Si(110)/SiO2/HfO2 stack, Hf atom (bonded to 6 O at 1.94 to 2.70 Å; 2.3 Å from the defect's centre; 1.4 Å into the amorphous HfO2 from the SiO2/HfO2 interface nearest the channel's upper face) at an O vacancy (charge +2; 0.6 Å into the amorphous SiO2 from the SiO2/HfO2 interface nearest the channel's upper face) in a stack by PBEsol ΔSCF on HSE06 geometries (remark: atoms' shifts narrowly missed their lab check; one small model of the interface; includes a wider rearrangement of the stack; a final state kept from drawing electrons into an empty level; the frozen core made Hf's shifts 21% too large in test molecules) => core-level shift (CLS) of Hf 4f from its mean binding energy inside the pristine (defect-free) amorphous HfO2 0.95 eV, ΔE_init(Hf 4f) relative to the mean binding energy inside defect-free a-HfO2 0.92 eV, final-state relaxation component of the hafnium 4f photoemission shift from the average line inside the amorphous HfO2 before the defect is introduced 0.03 eV
HfZrO4 in Pc, La on Hf's site next to a vacancy of O, polar orthorhombic phase, Hf and Zr in alternate (001) planes, charge +1, on the O site with 2 Hf at 2.04 to 2.13 Å and 1 Zr at 2.17 Å, atom: Hf with 6 O at 1.99 to 2.23 Å, 2.4 Å from the defect by HSE06 ΔSCF on r2SCAN geometries (remark: such values missed their lab check, which had only other elements; the frozen core may make Hf's shifts 10 to 20% too large) => Hf 4f core-level binding energy shift from the defect-free crystal 0.18 eV
HfSiO4 in I41/amd, La on Hf's site next to a vacancy of O, charge +1, atom: Hf with 7 O at 2.03 to 2.40 Å, 2.5 Å from the defect by HSE06 ΔSCF on r2SCAN geometries (remark: such values missed their lab check, which had only other elements; the frozen core may make Hf's shifts 10 to 20% too large) => Hf 4f core-level binding energy shift from the defect-free crystal 0.52 eV
a-HfO2 on a-Al2O3, Hf atom (bonded to 6 O at 1.95 to 2.29 Å; 2.4 Å from the defect's centre; 3.5 Å into the amorphous HfO2 from the interface) at an O vacancy (charge +2; 5.1 Å into the amorphous HfO2 from the interface) in a stack by r2SCAN ΔSCF on HSE06 geometries (remark: atoms' shifts narrowly missed their lab check; one small model of the interface; includes a wider rearrangement of the stack; the frozen core made Hf's shifts 21% too large in test molecules) => Hf 4f core-level shift (CLS) referenced to the same atom in the defect-free cell 0.47 eV